Within r²SCAN, F on O's site next to Ga on In's site in bixbyite In2O3 (Ia-3) (charge +1, on the In site with 6 O at 2.13 to 2.23 Å) (remark: such values missed their lab check, which had only other elements) is found to have an initial-state In 3d binding-energy shift from the perfect crystal (mean over 2 atoms 2.6 Å from the defect's centre) of 0.58 eV, an initial-state In 3d binding-energy shift from the perfect crystal (one atom 2.7 Å from the defect's centre) of 0.50 eV, an initial-state In 3d binding-energy shift from the perfect crystal (one atom 3.6 Å from the defect's centre) of 0.45 eV and an initial-state In 3d binding-energy shift from the perfect crystal (one atom 4.4 Å from the defect's centre) of 0.25 eV.